Computed values

WC gives tetragonal ordered Zr₀.₅Hf₀.₅N (P4/mmm, tetragonal) a density of states within about 0.2 eV of the Fermi level of 0.318 states/eV per atom and a mean Fermi velocity of 9.874 10⁵ m/s.